r2SCAN run on HfZr3Ti3In (space group P-6m2), 1 + 1 superlattice finished: density = 7.121 g cm⁻³, avg. NN distance r_NN = 3.048 angstrom, lattice parameter along the a axis = 6.229 angstrom, unit-cell edge length c = 4.932 angstrom, avg. distance from Zr to its 12 NNs = 3.085 angstrom, avg. distance from Ti to its 12 NNs = 3.083 angstrom
r2SCAN+D3(BJ) run on Zr2TiSnS2Se6 (space group Cm), 2 + 2 superlattice finished: density = 5.036 g cm⁻³, avg. NN distance r_NN = 2.575 angstrom, lattice parameter along the a axis = 13.83 angstrom, unit-cell edge length b = 3.702 angstrom, unit-cell edge length c = 22.93 angstrom, lattice parameter β (conventional cell) = 94.79 degrees
PBEsol run on Pb2SeS (space group P4/mmm), 1 + 1 superlattice finished: density = 8.051 g cm⁻³, avg. NN distance r_NN = 3.002 angstrom, lattice parameter along the a axis = 4.249 angstrom, unit-cell edge length c = 6.004 angstrom, avg. distance from Se to its 6 NNs = 3.003 angstrom, avg. distance from S to its 6 NNs = 3.003 angstrom
r2SCAN run on IrRhGe2 (space group P21/c), 2 + 2 superlattice finished: density = 11.93 g cm⁻³, avg. NN distance r_NN = 2.479 angstrom, lattice parameter along the a axis = 6.833 angstrom, unit-cell edge length b = 6.371 angstrom, unit-cell edge length c = 5.632 angstrom, lattice parameter β (conventional cell) = 90.02 degrees
r2SCAN run on NiPtZn6 (space group P4/mmm), 1 + 1 superlattice finished: density = 10.07 g cm⁻³, avg. NN distance r_NN = 2.603 angstrom, lattice parameter along the a axis = 3.682 angstrom, unit-cell edge length c = 7.863 angstrom, avg. distance from Ni to its 12 NNs = 2.626 angstrom, avg. distance from Pt to its 12 NNs = 2.701 angstrom
r2SCAN run on YSi3 (space group Cmcm) finished: density = 3.774 g cm⁻³, avg. NN distance r_NN = 2.492 angstrom, lattice parameter along the a axis = 3.858 angstrom, unit-cell edge length b = 21.01 angstrom, unit-cell edge length c = 3.759 angstrom, avg. distance from Si to its 2 NNs = 2.465 angstrom
r2SCAN run on TaMoC2 (space group P-6m2), 4 + 4 superlattice finished: density = 11.41 g cm⁻³, avg. NN distance r_NN = 2.216 angstrom, lattice parameter along the a axis = 2.980 angstrom, unit-cell edge length c = 22.77 angstrom, avg. distance from Mo to its 6 NNs = 2.211 angstrom, avg. distance from Ta to its 6 NNs = 2.256 angstrom
r2SCAN run on NbVRu4Zn2 (space group P4/mmm), 2 + 2 superlattice finished: density = 10.07 g cm⁻³, avg. NN distance r_NN = 2.622 angstrom, lattice parameter along the a axis = 3.076 angstrom, unit-cell edge length c = 23.65 angstrom, avg. distance from V to its 8 NNs = 2.599 angstrom, avg. distance from Nb to its 8 NNs = 2.665 angstrom
r2SCAN run on HfZrNi4Si4 (space group Cmmm), 1 + 1 superlattice finished: density = 7.624 g cm⁻³, avg. NN distance r_NN = 2.374 angstrom, lattice parameter along the a axis = 5.287 angstrom, unit-cell edge length b = 9.614 angstrom, unit-cell edge length c = 5.286 angstrom, avg. distance from Hf to its 16 NNs = 2.964 angstrom
r2SCAN run on Pb3Se2I2 (space group C2/m) finished: density = 6.557 g cm⁻³, avg. NN distance r_NN = 3.018 angstrom, lattice parameter along the a axis = 14.52 angstrom, unit-cell edge length b = 4.412 angstrom, unit-cell edge length c = 8.273 angstrom, lattice parameter β (conventional cell) = 99.09 degrees
r2SCAN run on Ni2C (space group P63/mmc) finished: density = 7.906 g cm⁻³, avg. NN distance r_NN = 1.930 angstrom, lattice parameter along the a axis = 2.673 angstrom, unit-cell edge length c = 8.787 angstrom, avg. distance from C to its 6 NNs = 1.930 angstrom
r2SCAN+D3(BJ) run on ordered Zr0.5Ti0.5SeS (space group Pm), 1 + 1 superlattice finished: density = 4.488 g cm⁻³, avg. NN distance r_NN = 2.501 angstrom, lattice parameter along the a axis = 5.930 angstrom, unit-cell edge length b = 3.607 angstrom, unit-cell edge length c = 6.248 angstrom, lattice parameter β (conventional cell) = 90.12 degrees
PBEsol run on ordered MnCoPtAl0.5Ga0.5 (space group Pmn21), 2 + 2 superlattice finished: density = 11.46 g cm⁻³, avg. NN distance r_NN = 2.552 angstrom, lattice parameter along the a axis = 4.181 angstrom, unit-cell edge length b = 8.369 angstrom, unit-cell edge length c = 5.921 angstrom, avg. distance from Al to its 8 NNs = 2.558 angstrom
HSE06 run on ordered AgAl0.5Ga0.5O2 (space group R-3m), 2 + 2 superlattice finished: density = 6.776 g cm⁻³, avg. NN distance r_NN = 1.995 angstrom, lattice parameter along the a axis = 2.942 angstrom, unit-cell edge length c = 73.83 angstrom, avg. distance from Ga to its 6 NNs = 1.979 angstrom, avg. distance from Al to its 6 NNs = 1.941 angstrom
r2SCAN run on La2VWN4 (space group Pmma), 2 + 2 superlattice finished: density = 8.419 g cm⁻³, avg. NN distance r_NN = 2.151 angstrom, lattice parameter along the a axis = 5.642 angstrom, unit-cell edge length b = 3.525 angstrom, unit-cell edge length c = 11.28 angstrom, avg. distance from W to its 4 NNs = 2.010 angstrom
r2SCAN run on Hf4Co2NiPt (space group P-1), 2 + 2 superlattice finished: density = 13.77 g cm⁻³, avg. NN distance r_NN = 2.598 angstrom, lattice parameter along the a axis = 5.174 angstrom, unit-cell edge length b = 6.458 angstrom, unit-cell edge length c = 8.258 angstrom, avg. distance from Ni to its 9 NNs = 2.666 angstrom
HSE06 run on LaYTa2O8 (space group Cm), 2 + 2 superlattice finished: density = 7.402 g cm⁻³, avg. NN distance r_NN = 2.007 angstrom, lattice parameter along the a axis = 14.99 angstrom, unit-cell edge length b = 3.892 angstrom, unit-cell edge length c = 11.04 angstrom, lattice parameter β (conventional cell) = 90.34 degrees
r2SCAN run on TaIr5 (space group Cmmm) finished: density = 21.44 g cm⁻³, avg. NN distance r_NN = 2.714 angstrom, lattice parameter along the a axis = 3.891 angstrom, unit-cell edge length b = 11.66 angstrom, unit-cell edge length c = 3.900 angstrom, avg. distance from Ta to its 12 NNs = 2.745 angstrom
r2SCAN run on TiNbPt2Si2 (space group P21/c), 2 + 2 superlattice finished: density = 10.85 g cm⁻³, avg. NN distance r_NN = 2.478 angstrom, lattice parameter along the a axis = 7.640 angstrom, unit-cell edge length b = 7.358 angstrom, unit-cell edge length c = 6.395 angstrom, lattice parameter β (conventional cell) = 90.19 degrees
r2SCAN run on Fe2Co4AlGa (space group P4/nmm), 2 + 2 superlattice finished: density = 8.125 g cm⁻³, avg. NN distance r_NN = 2.450 angstrom, lattice parameter along the a axis = 4.002 angstrom, unit-cell edge length c = 11.33 angstrom, avg. distance from Ga to its 8 NNs = 2.454 angstrom, avg. distance from Al to its 8 NNs = 2.449 angstrom
HSE06 run on ordered Zr0.5Ti0.5O2 (space group Pmn21), 2 + 2 superlattice finished: density = 4.369 g cm⁻³, avg. NN distance r_NN = 1.971 angstrom, lattice parameter along the a axis = 3.127 angstrom, unit-cell edge length b = 9.860 angstrom, unit-cell edge length c = 5.006 angstrom, avg. distance from Ti to its 6 NNs = 1.988 angstrom [expt.: Zr0.5Ti0.5O2 (orthorhombic, Pbcn): density 5.15 g/cm³ (theoretical density from unit cell)]
HSE06 run on ordered CaMg2Se1.5S1.5 (space group P2/c), 2 + 2 superlattice finished: density = 3.410 g cm⁻³, avg. NN distance r_NN = 2.668 angstrom, lattice parameter along the a axis = 9.513 angstrom, unit-cell edge length b = 7.768 angstrom, unit-cell edge length c = 6.728 angstrom, lattice parameter β (conventional cell) = 90.18 degrees
HSE06 run on ordered CaCd0.5Zn0.5SeS (space group Pm), 2 + 2 superlattice finished: density = 3.495 g cm⁻³, avg. NN distance r_NN = 2.544 angstrom, lattice parameter along the a axis = 6.178 angstrom, unit-cell edge length b = 8.604 angstrom, unit-cell edge length c = 8.582 angstrom, lattice parameter β (conventional cell) = 90.29 degrees
r2SCAN run on ordered Cd0.5Hg0.5Te (space group P4/mmm), 3 + 3 superlattice finished: density = 8.296 g cm⁻³, avg. NN distance r_NN = 3.003 angstrom, lattice parameter along the a axis = 4.268 angstrom, unit-cell edge length c = 18.73 angstrom, avg. distance from Cd to its 6 NNs = 3.021 angstrom, avg. distance from Hg to its 6 NNs = 3.087 angstrom
r2SCAN run on AgCu2 (space group Cmcm) finished: density = 9.656 g cm⁻³, avg. NN distance r_NN = 2.591 angstrom, lattice parameter along the a axis = 3.671 angstrom, unit-cell edge length b = 11.49 angstrom, unit-cell edge length c = 3.831 angstrom, avg. distance from Ag to its 12 NNs = 2.689 angstrom
r2SCAN run on IrPb2 (space group Fm-3m) finished: density = 13.77 g cm⁻³, avg. NN distance r_NN = 2.875 angstrom, lattice parameter along the a axis = 6.640 angstrom, avg. distance from Pb to its 4 NNs = 2.875 angstrom
PBEsol run on zinc-blende CdSe finished: density = 5.626 g cm⁻³, avg. NN distance r_NN = 2.637 angstrom, lattice parameter along the a axis = 6.091 angstrom, avg. distance from Cd to its 4 NNs = 2.637 angstrom [expt.: density 5.74 g/cm³ (zincblende, 300 K), a = 6.05 Å (cubic, 300 K)]
r2SCAN+D3(BJ) run on PdTeSe (space group P-3m1), 2 + 2 superlattice finished: density = 7.840 g cm⁻³, avg. NN distance r_NN = 2.606 angstrom, lattice parameter along the a axis = 3.912 angstrom, unit-cell edge length c = 10.00 angstrom, avg. distance from Te to its 3 NNs = 2.650 angstrom, avg. distance from Se to its 3 NNs = 2.584 angstrom
r2SCAN run on CaCoRuSiGe (space group P4mm), 1 + 1 superlattice finished: density = 6.073 g cm⁻³, avg. NN distance r_NN = 2.490 angstrom, lattice parameter along the a axis = 4.036 angstrom, unit-cell edge length c = 10.10 angstrom, avg. distance from Co to its 4 NNs = 2.317 angstrom, avg. distance from Ru to its 4 NNs = 2.387 angstrom
r2SCAN run on ordered Ga0.5Al0.25In0.25O (space group R-3m), 1 + 1 superlattice finished: density = 5.905 g cm⁻³, avg. NN distance r_NN = 2.022 angstrom, lattice parameter along the a axis = 2.991 angstrom, unit-cell edge length c = 37.59 angstrom, avg. distance from Al to its 6 NNs = 1.961 angstrom, avg. distance from In to its 6 NNs = 2.122 angstrom
r2SCAN run on Hf4In (space group Immm) finished: density = 12.46 g cm⁻³, avg. NN distance r_NN = 3.067 angstrom, lattice parameter along the a axis = 3.277 angstrom, unit-cell edge length b = 4.304 angstrom, unit-cell edge length c = 15.66 angstrom, avg. distance from Hf to its 12 NNs = 3.149 angstrom
HSE06 run on ordered RbIn0.5Ga0.5AsH (space group P3m1), 3 + 3 superlattice finished: density = 4.215 g cm⁻³, avg. NN distance r_NN = 2.210 angstrom, lattice parameter along the a axis = 4.223 angstrom, unit-cell edge length c = 38.83 angstrom, average Ga nearest-neighbor distance = 1.637 angstrom, average In nearest-neighbor distance = 1.829 angstrom